DFT results

Within PBE0-D3(BJ)//ωB97X-D3(BJ), the gas-phase ion-pair formation e⁻ + SiCl3(OSiMe3) → SiCl3⁻ + OSiMe3⁺ (rearranged) + e⁻ (remark: not checked against measurements) is found to have a thermochemical threshold at 0 K of 8.86 eV.
Within transition-state theory with Eckart tunneling on PW6B95-D3(BJ)//ωB97X-D3(BJ), the gas-phase insertion pathway from SiCl(CH3)3 + SiH2 to CH3Si(CH3)2SiH2Cl (remark: the same calculation in ωB97M-V missed its lab check on rates; overstated, as the saddle lies below the reactants; may be far slower at low pressure) is found to have a base-10 logarithm of the limiting high-pressure rate constant k∞ in cm³ molecule⁻¹ s⁻¹ at 100 °C of -11.7, a base-10 logarithm of the limiting high-pressure rate constant k∞ in cm³ molecule⁻¹ s⁻¹ at 200 °C of -12.2, a base-10 logarithm of the limiting high-pressure rate constant k∞ in cm³ molecule⁻¹ s⁻¹ at 300 °C of -12.5 and a base-10 logarithm of the limiting high-pressure rate constant k∞ in cm³ molecule⁻¹ s⁻¹ at 400 °C of -12.7.
Within r2SCAN, C on the Si site at the Si-terminated CoSi2(111)/Si-terminated 3C-SiC(111) coincidence interface (ground-state solute site, one solute per 1.10 nm² of interface, lattice-matched at 9:13 surface cells with a 13.9° twist, SiC strained by 1.5% and 1.5%) (remark: an idealized interface, with no sites tried inside the SiC) is found to have a solute-to-nearest-Co distance for the C solute of 1.88 Å, a solute-to-nearest-Si distance for the C solute of 1.95 Å, a net atomic charge of the C solute (Bader) of -1.64 e and a Voronoi cell volume of the C solute of 9.9 Å^3.
Zn-W co-doped wurtzite GaN with 25% Zn and 8.33% W on the cation sites (fully relaxed Ga32Zn12W4N48 supercell, one special quasi-random structure) was studied in HSE06 (remark: not checked against measurements), where its longitudinal bulk acoustic wave velocity along the c axis, open circuit equals 6.99 km/s.
a cluster of 6 Au atoms on the bare (0001) surface of α-Al2O3 (unreacted with the surface) was studied in r2SCAN+rVV10 (remark: this method missed its lab check; the flat form isn't level), where its energy of the heaped or upright form less the flat-lying form equals 0.71 eV.
Within scalar-relativistic PBE0, an isolated pair of neutral Ar and Ga atoms (lowest electronic state found, head-on collision, by centre-of-mass energy) (remark: not checked against measurements) is found to have a distance of closest approach at 1 eV of 2.249 Å, a distance of closest approach at 3 eV of 1.920 Å, a distance of closest approach at 10 eV of 1.575 Å, a distance of closest approach at 30 eV of 1.285 Å, a distance of closest approach at 100 eV of 0.976 Å and a distance of closest approach at 300 eV of 0.722 Å.
Within rev-vdW-DF2, substitutional I at the Al site 2.2 Å below the Al/Ir-terminated IrAl(110) surface (remark: this method missed its lab check on pure metals; metastable, as the impurity lies over 1 eV lower away from the site) is found to have a reaction energy for substituting I for Al, consuming HI(g) and yielding ½ H2(g) and Al(s) of 6.01 eV and a ΔE_seg (this site minus the equivalent site at 4.4 Å depth) of -1.10 eV.
Within harmonic transition-state theory on RPBE//rev-vdW-DF2, the decomposition of adsorbed Ta(CH3C(CH2)CH3)Cl4 into adsorbed TaCl4 and adsorbed CH3C(CH2)CH3 on the Al-terminated (110) surface of Al3Ta is found to have a lg(k_fwd/s⁻¹) at 200 °C of 7.1, a lg(k_fwd/s⁻¹) at 300 °C of 8.0 and a lg(k_fwd/s⁻¹) at 400 °C of 8.7.